When orthorhombic Ta2O5 in Pmmn ((100) plane strained biaxially by -1.5%) is calculated with r2SCAN+D3(BJ), the CBM effective mass is 0.44 m0. When tetragonal YTaO4 in P-4m2 is calculated with DFT (PBE) (remark: doubtful), the CBM effective mass is 0.71 m0.